Simulation summary

We ran rev-vdW-DF2//r2SCAN+rVV10 on the reaction O-H* + Ti(NMe2)4 → O-Ti(NMe2)3* + HNMe2 (Ti(NMe2)4 = tetrakis(dimethylamido)titanium) at a full inhibitor layer of acetic acid (bound by AcOH + OH* → C2H3O2* + H2O; 3.4 per nm²), less one molecule per cell, on a-SiO2 with a surface OH coverage of 4.1 per nm² (1.45 nm² cell) (remark: not checked against measurements; from a constrained structure, not a true saddle; one patch of a glass that a learned potential made; the slab has a lower form) and found that its apparent barrier (transition state vs. separated reactants) is -0.73 eV, its activation barrier relative to the adsorbed state is -0.02 eV and its ΔE_TS = E_TS(with inhibitor) − E_TS(without inhibitor), best site on each surface is 0.47 eV.